Calculated properties

Al4In2Te3Se3, sheet; PBE+D3(BJ) (remark: doubtful: it includes the strain energy of another functional's geometry); mixing enthalpy ΔH_mix with respect to In2TeSe and Al2TeSe in the same 2D structure: 2.244 meV atom⁻¹